{"formula": "am-SiO₂ with a surface OH concentration of 4.1 per nm²", "case": "F atom (in F5W; bonded to W; one of 5 alike) of reacted WF6 (split into F5W (on O) and F (on Si)), θ = 0.69 nm⁻²", "xc": "PBEsol ΔSCF on r²SCAN+rVV10 geometries", "remark": "not checked against measurements; one small patch, and a learned potential made the glass; the surface is metastable, as it has a lower form; other products may be lower; less sure, as electrons probably drifted into a level that the hole pulls down", "F 1s XPS chemical shift referenced to the F atom bonded to W in the free WF₆ molecule [eV]": -1.29}
{"formula": "bare (0001) surface of α-Al₂O₃", "case": "F atom (bonded to B, and to Al of the surface) of intact adsorbed BF3, θ = 0.73 nm⁻²", "xc": "r²SCAN ΔSCF on r²SCAN+rVV10 geometries", "remark": "not checked against measurements; partly dissociated, with a bond stretched by over 18%", "F 1s XPS chemical shift referenced to the F atom bonded to B in the free BF₃ molecule [eV]": -2.83, "F 1s CLS in the initial-state approximation, relative to F bonded to B in isolated BF₃ molecules [eV]": -0.93, "F 1s core-level shift minus its initial-state part, relative to F bonded to B in gas-phase BF₃ [eV]": -1.90}